First-principles data

crystal & case & theory & remark & result \\
\hline
amorphous Ga$_{2}$O$_{3}$ & O atom (bonded to 3 Ga; 3.80 Å from the defect) at an O vacancy (charge 0; the missing O was bonded to 3 Ga; nearest metals Ga at 1.4 Å, Ga at 1.5 Å, Ga at 2.3 Å, Ga at 3.2 Å and Ga at 3.6 Å) & DFT-r2SCAN & such values missed their lab check; a learned potential made the glass & C_Q (e²qQ/h) of ¹⁷O 5.49 MHz; EFG asymmetry parameter η 0.29 \\
reaction SiF* + H* → HF* + Si* on Si-terminated MnP-type RhSi(011) (axes b < a < c) & - & harmonic transition-state theory on r²SCAN+rVV10//rev-vdW-DF2 & the same calculation in rev-vdW-DF2 missed its lab check on barriers & log10 k$_{fwd}$ (s⁻¹ per site, unit coverages) at 200 °C -7.8; log10 k$_{fwd}$ (s⁻¹ per site, unit coverages) at 300 °C -4.1; log10 k$_{fwd}$ (s⁻¹ per site, unit coverages) at 400 °C -1.6; log10 of the backward rate constant in site⁻¹ s⁻¹ at 300 °C and unit coverages 7.2 \\
amorphous InGaZnO4 (cooled at 3 K/ps) & Ga atom (bonded to 4 O; 3.39 Å from the defect) at an O vacancy holding one H (charge -1; as H on metal; the missing O was bonded to 1 In, 1 Ga and 2 Zn; nearest metals Ga at 1.2 Å, Ga at 1.7 Å, Ga at 2.8 Å, Zn at 3.0 Å and In at 3.3 Å) & DFT-r2SCAN & such values missed their lab check; a learned potential made the glass; it may ionize in a larger cell; metals trap two of the electrons, and in HSE06 such forms are almost never as stable as charge +1 & nuclear quadrupole coupling constant C_Q of ⁷¹Ga -10.8 MHz; EFG asymmetry parameter η 0.61 \\
clean Ru(0001) & C atom (bonded to 3 H and Si; one of 3 alike) of intact adsorbed SiMe3(OH), coverage 0.99 per nm² & RPBE ΔSCF on r²SCAN+rVV10 geometries & not checked against measurements & core-level C 1s binding-energy shift (relative to C bonded to 3 H and Si in gaseous SiMe3(OH), after adding the adsorbate-free surface's work function) -0.86 eV \\
cubic diamond (C) & $\mathrm{V_{C}}$–$\mathrm{As_{C}}$, charge 0, spin 1/2, about C2h symmetry, nucleus: As with 6 C at 1.99 to 2.02 Å, part of the defect, 2.01 Å from the atom with the most spin & r²SCAN on HSE06 geometries & - & quadrupole coupling constant e²qQ/h of ⁷⁵As 58.4 MHz; atomic spin population (Voronoi partitioning) -0.009 electrons \\
hydroxylated m-ZrO$_{2}$(-111), bridging OH coverage 4.5 nm⁻² & reaction MoO2Br2 → MoO2Br* + Br*, 1.33 nm² cell & HSE06-D3(BJ)//r²SCAN+rVV10 & r2SCAN+rVV10 missed its lab check on barriers; an approximate top, which may be no true saddle; an unconfirmed saddle & E$_{TS}$ relative to the separated reactants -2.94 eV \\
gas-phase dissociation GeH2(NMe3) → GeH(NMe3) + H & - & PBE0-D3(BJ)//ωB97X-D3(BJ) & not checked against measurements & bond dissociation energy (BDE) at 0 K 2.89 eV \\
electron-impact ion-pair formation from gas-phase WSCl giving WCl⁺ and S⁻ & - & B2GP-PLYP-D3(BJ)//ωB97X-D3(BJ) & not checked against measurements & E$_{th}$ (thermochemical, 0 K) 11.56 eV \\